DFT results

1. hydroxylated monoclinic HfO2(001), with 7.6 bridging OH per nm², Hf atom (in Cl3Hf; bonded to 3 Cl, and to 3 O of the surface) of the adsorbed product of the step O-H* + HfCl4 → O-HfCl3* + HCl, coverage 0.95 per nm²: HSE06 ΔSCF on r2SCAN+rVV10 geometries (remark: not checked against measurements; the product may have lower forms; less sure for a transition metal in a compound) core-level Hf 4f7/2 binding-energy shift (relative to Hf bonded to 4 Cl in gaseous HfCl4) -2.32 eV